When the gas-phase reaction MoCpEt(CO)3 + H2 → MoCpH(CO)3 + C2H6 is calculated with transition-state theory on PBE0-D3(BJ) (remark: not checked against measurements; oxidative addition wasn't searched), the log10 of the rate per molecule in s⁻¹ under 100 Pa of the co-reactant (200 °C) is -15.5, the log10 of the rate per molecule in s⁻¹ under 100 Pa of the co-reactant (300 °C) is -12.0 and the log10 of the rate per molecule in s⁻¹ under 100 Pa of the co-reactant (400 °C) is -9.5. We ran rev-vdW-DF2//r²SCAN+rVV10 on tricarbonyl(cycloheptatriene)molybdenum adsorbed on a full inhibitor layer of bis(dimethylamino)dimethylsilane (bound by SiMe2(NMe2)2 → SiC6H17N2* + ½ H2; 2.0 per nm²), less one molecule per cell, on bare Mo(110) (1.54 nm² cell) (remark: not checked against measurements; the adsorbed molecule has taken so much charge that it has all but reacted) and found that its molecular adsorption energy (negative if bound) is -5.26 eV. When antimony on the zinc site (Sb_{Zn}) in wurtzite zinc oxide is calculated with DD-RSH-CAM, the distance from the Sb atom to its nearest neighbour, O (charge +3) is 1.85 Å, the displacement of the Sb atom from the lattice site (charge +3) is 0.03 Å, the distance from the Sb atom to its nearest neighbour, O (charge +2) is 1.96 Å, the displacement of the Sb atom from the lattice site (charge +2) is 0.01 Å, the distance from the Sb atom to its nearest neighbour, O (charge +1) is 2.00 Å and the displacement of the Sb atom from the lattice site (charge +1) is 0.26 Å. We ran r²SCAN on dissolved Pt in CoSi2 (Fm-3m) (rich limits set by the pure elements or spontaneous vacancies, ignoring other compounds) (remark: this method missed its lab check; this route is in doubt) and found that its equilibrium activation energy of diffusion by Si vacancies, from its most stable site (Co-rich) is 3.82 eV and its equilibrium activation energy of diffusion by Si vacancies, from its most stable site (Si-rich) is 5.89 eV. We ran binary-encounter-Bethe (BEB) theory on Hartree-Fock orbitals with an ωB97M-V threshold on gaseous SiH2(OH)2 (name: dihydroxysilane) (remark: not checked against measurements) and found that its peak total electron-impact ionization cross section is 6.77 Å² and its electron energy at the peak of the ionization cross section is 85 eV. We ran r²SCAN on Bi_Pt at the (111) CTB in platinum (Fm-3m) (remark: this method missed its lab check) and found that its change in the fault energy per 1% of sites (estimated for a dilute random solution) is -6.8 mJ/m². We ran HSE06 ΔSCF on r²SCAN geometries on amorphous InGaZnO4 of low density (5.53 g/cm³) (defect-free, quenched sample 6) (remark: such values missed their lab check; a learned potential made the glass) and found that its change in the mean binding-energy difference O 1s less In 3d (relative to crystalline In2O3) is 0.20 eV, its change in the mean binding-energy difference O 1s less Ga 2p (relative to crystalline β-Ga2O3) is -0.20 eV and its change in the mean binding-energy difference O 1s less Zn 2p (relative to crystalline ZnO) is -0.10 eV. When gaseous SiF(NH3) (name: amminefluorosilicon) is calculated with ωB97M-V without VV10//ωB97X-D3(BJ), the dipole moment is 5.18 D.